Calculated properties

ZrGa2-type Al2Ti was studied in RPBE, where its DOS within ~0.2 eV of E_F equals 0.427 states/eV per atom.